Calculated properties

crystal; system; method; remark; net Bader charge per area of the Cl [e/nm²]
C54-TiSi₂(001)/Cl (6.8 nm⁻²)/C54-TiSi₂(001) junction; named from the bottom of the stack upward, close-packed rows mutually parallel, a and c taken as the shortest and longest axes; r2SCAN; "an idealized interface; a lower structure may exist"; -4.7